Crystal; Space group; Method; Result
monoclinic CaMn3O24Sr7Ti5; Cm, #8; r2SCAN+U; calculated band gap 1.01 eV
ScPtGa5; P4/mmm; DFT-r2SCAN; (ρλ)_max (worst transport axis) 25.4 ×10⁻¹⁶ Ω m²
monoclinic Ag2YZn2; C2/m, #12; DFT-r2SCAN; "interband contribution to ε_2 at 3 eV 12; interband contribution to ε_2 at 5 eV 5.7"
C18H32N4O4; P-1; r2SCAN + SOC; "spin splitting ΔE_VB 0.00 meV; valence-band spin-splitting constant 0.00 eV Å; spin splitting of the conduction band 0.00 meV; conduction-band spin-splitting coefficient α 0.00 eV Å"